Calculated properties

When ordered Sn$_{0.25}$Si$_{0.25}$Ge$_{0.5}$ (Pmn2$_1$, orthorhombic) is calculated with HSE06, the calculated electronic band gap is 0.74 eV.
We ran HISS on BaHPSr (P6$_3$mc, hexagonal) and found that its calculated electronic band gap is 2.74 eV.